Calculated properties

Crystal; Symmetry; Method; Remark; Mixing energy relative to PbBrI and PbBrCl in the P21/m structure [meV per atom]
Pb4Br4ICl3; Cm, monoclinic; HSE06 hybrid DFT; doubtful: it includes the strain energy of another functional's geometry; 17.95